{"compound": "Ge2S3", "space_group": "P-31m", "method": "DD-r²SCANH with spin-orbit coupling", "DD-r2SCANH minimum direct gap minus fundamental gap [eV]": 0.00}
{"compound": "Heusler MgPd2Sb", "method": "r2SCAN", "theoretical density [g/cm³]": 8.72, "formation energy with respect to competing phases [meV atom⁻¹]": 31, "atomisation energy per atom [eV per atom]": 3.71, "electronic DOS g(E_F) [per eV per atom]": 0.30}
{"compound": "NaUO3", "space_group": "Pnma", "method": "r2SCAN", "G [GPa]": 58, "Young's modulus E [GPa]": 144}
{"compound": "CuAlF6", "space_group": "R-3", "system": "gap: HSE06, wavelength: 589, thickness: 500", "method": "r²SCAN+rVV10 with independent particles and HSE06's gap, at long wavelengths", "static refractive index in the independent-particle approximation": 1.66, "long-wavelength birefringence in the independent-particle approximation": 0.021}
{"compound": "gamma-molybdenum monocarbide", "space_group": "P-6m2", "method": "r2SCAN", "resistivity ρ at 300 K [μΩ·cm]": 8, "observed": "MoC (hexagonal): resistivity 50 μΩ cm"}
{"compound": "CaFe2WSb(PO4)6", "space_group": "P1", "method": "r²SCAN+U", "magnetic moment per atom [μB per atom]": 0.3}
{"compound": "Ru8Al4Ge3Si3(001) surface", "space_group": "P4mm", "method": "r2SCAN", "E_surf [J/m²]": 1.4}
{"compound": "InSiAsO6", "space_group": "P312", "method": "an optimally tuned hybrid with spin-orbit coupling", "calculated band gap E_g [eV]": 5.6}